We ran transition-state theory on r2SCAN+rVV10 on the reaction N-H* + Si2Cl6 → N-Si(SiCl3)Cl2* + HCl (first ligand exchange; SiCl3 = trichlorosilyl) on TiN(111), with a full layer of NH in the places of the next N (0.93 nm² cell) (remark: this method missed its lab check on barriers; a lower path may exist) and found that its log10(k/s⁻¹) from the adsorbed state at 300 °C is 0.1 and its log10(k/s⁻¹) from the adsorbed state at 400 °C is 1.8.

When a nearest-neighbor Hf(Al)–Mg(Al) pair in sapphire (Al2O3) (charge -1, spin 1/2, about C3 symmetry, nucleus: Mg with 6 O at 1.96 to 2.13 Å, part of the defect, 2.78 Å from the atom with the most spin) is calculated with DD-PBE0 on HSE06 geometries, the ²⁵Mg quadrupolar coupling constant CQ is 4.18 MHz and the atomic spin population (Voronoi partitioning) is 0.013 electrons.

We ran PBEsol on the band of the Ir-C stretch of CH2 bonded to C and Ir (one mode per cell) at the reacting site before the step ZnEt* → Zn* + Et* (earlier: ZnEt2 dissociates at its bond to Et) on bare Ir(111) surface (cell area 1.0 nm²) (remark: such values missed their lab check in r2SCAN+rVV10) and found that its harm. freq. is 479 cm^-1.

When a nearest-neighbor B(Ga)–Zn(Ga) pair in GaN (most stable configuration of each charge state) is calculated with DD-r2SCAN (remark: not checked against measurements), the transition level ε(-/0) measured from the VBM is 0.88 eV, the rate of change with pressure of ET − EV for the (0/-1) level is -40 meV/GPa and the pressure coefficient of EC − ε(0/-1) is 78 meV/GPa.

We ran r2SCAN+rVV10 on the reaction Si-O + HCl → Si-Cl + H-O of one molecule with one Si-O bond in borophosphosilicate glass with a 3:2:14 molar ratio of boron to phosphorus to silicon (model composition Si28B6P4O75) (in the pre-reactive complex for attack at Si in 4-fold O coordination, at a typical 1.61 Å bond to a leaving O that links 2 Si at an angle of 150°) (remark: the glass is a bond-switching model) and found that its net charge on the attacked Si by Bader partitioning is 3.27 e, its leaving O Bader charge is -1.63 e, its Bader charge q of the Cl from the incoming molecule is -0.35 e and its Bader charge on the transferred H atom is 0.35 e.

We ran r2SCAN on an O atom (bonded to 3 Ga; 2.76 Å from the defect) at interstitial H (charge -1; as H on metal; nearest metals Ga at 1.6 Å, Ga at 1.9 Å, Ga at 2.9 Å, Ga at 3.0 Å and Ga at 3.4 Å) in amorphous Ga2O3 (a-Ga2O3) (remark: such values missed their lab check; a learned potential made the glass; usually not the lowest form at this charge; includes a lasting rearrangement of the glass) and found that its C_Q(¹⁷O) is 3.79 MHz and its ηQ is 0.69.

We ran r2SCAN on intergranular diffusion of silicon along the Σ5(210)[001] symmetrical tilt boundary of bcc molybdenum (remark: this method missed its lab check; may depend on the cell's width) and found that its migration activation energy Em of interstitial(cy) Si parallel to [1-20] is 2.29 eV.

We ran rev-vdW-DF2 with HSE06 band edges on the Br(S) defect in zinc-blende CdS (using elemental reference phases for the atomic chemical potentials) (remark: not checked against measurements) and found that its formation energy for EF in the middle of the band gap is -0.32 eV and its most stable charge state with the Fermi level at midgap is 1 e.

When a free-standing 1.28 nm thick (0001) film of WC [P-6m2] (9 atomic layers, both faces W-terminated, with 6.8 O atoms/nm² adsorbed in an ordered layer on the top face, 300 K, current along [1-100]) is calculated with PBEsol + non-self-consistent spin-orbit coupling on rescaled r2SCAN geometries (remark: not checked against measurements), the ballistic electrical conductance per unit width with a rigid -0.2 eV shift of the Fermi level is 6.18 G₀/nm, the ballistic electrical conductance per unit width with a rigid -0.1 eV shift of the Fermi level is 6.01 G₀/nm, the ballistic electrical conductance per unit width with a rigid +0.1 eV shift of the Fermi level is 5.81 G₀/nm and the ballistic electrical conductance per unit width with a rigid +0.2 eV shift of the Fermi level is 6.16 G₀/nm.

We ran HSE06 on an O-vacancy defect with NH added, near the a-Al2O3/a-InGaZnO4 heterointerface (0.2 Å into the a-InGaZnO4 from interface 1) (remark: one site in one model; the passivant doesn't stay bonded at the defect; includes a wider rearrangement of the stack; an unsure charge correction; this method missed its lab check) and found that its +6/+5 CTL referenced to the VBM of amorphous InGaZnO4 is 1.38 eV.

When PH3(ads) → PH2(ads) + H(ads) on Al-terminated Ni2Al3(10-11) is calculated with r2SCAN+rVV10//rev-vdW-DF2 (remark: the same calculation in rev-vdW-DF2 missed its lab check), the transition-state energy relative to the adsorbed reactant is 0.39 eV and the energy of the activated complex relative to the reactant in the gas phase is -0.40 eV.

When an O atom (bonded to 2 In and 2 Ga; 2.81 Å from the defect) at an O vacancy (charge 0; the missing O was bonded to 1 In and 2 Ga; nearest metals In at 1.4 Å, Ga at 1.8 Å, Ga at 2.3 Å, In at 3.5 Å and In at 3.5 Å) in non-crystalline In–Ga–Zn oxide with [In]:[Ga]:[Zn] = 3:1:1 is calculated with HSE06 on r2SCAN geometries (remark: such values missed their lab check; a learned potential made the glass; it may ionize in a larger cell), the C_Q(¹⁷O) is 2.62 MHz.

When an In atom (bonded to 4 O; to 5 O without the defect; 2.04 Å from the defect) at an O vacancy with one H 2.5 Å away (charge -1; as H on metal; the missing O was bonded to 4 In; the metals nearest to the vacant site are In at 1.9 Å, In at 2.0 Å, In at 2.0 Å, In at 2.4 Å and In at 3.7 Å) in non-crystalline In–Ga–Zn oxide with [In]:[Ga]:[Zn] = 4:1:1 is calculated with r2SCAN (remark: not checked against measurements; a learned potential made the glass; the structure isn't a minimum in HSE06; it may ionize in a larger cell; metals trap two of the electrons, and in HSE06 such forms are almost never as stable as charge +1; includes a lasting rearrangement of the glass; without the cell's charged background, about 0.2 eV higher per unit of positive charge; with the core hole its sign may differ), the initial-state contribution to the In 1s binding energy shift from the average over In atoms in the defect-free film is 0.33 eV and the initial-state contribution to the In 1s binding energy shift, referenced to the same atom with no defect present is 0.36 eV.

We ran r2SCAN-D4//ωB97X-D3(BJ) on the gas-phase oxidative-addition pathway from MoI4 + CH4 to MoH(CH3)I4 (remark: the same calculation in ωB97M-V missed its lab check on transition metals' reaction enthalpies) and found that its ΔHr(T = 298 K) is 186.9 kJ/mol.

We ran r2SCAN+rVV10//rev-vdW-DF2 on the reaction Ru(CH2CHCHCH2)(PhEt)* → Ru(CH2CHCHCH2)* + PhEt* on Ru(10-15) precovered with 1.2 PhEt per nm² (1.69 nm² cell, PhEt: ethylbenzene) (remark: the same calculation in rev-vdW-DF2 missed its lab check on clean surfaces' barriers; the barrier may be too high, as the path starts above the reactants' lowest state; the saddle has no imaginary mode on a rigid slab; the clean surface's value is doubtful) and found that its transition-state energy relative to that on the clean surface, both referenced to the gas phase is 0.57 eV.

We ran optB88-vdW//rev-vdW-DF2 on the reaction SiHF* → SiH* + F* on Ni/Si-terminated NiSi(010) (axes b < a < c) (remark: not checked against measurements) and found that its energy change of the surface reaction, each species adsorbed on its own is -0.19 eV.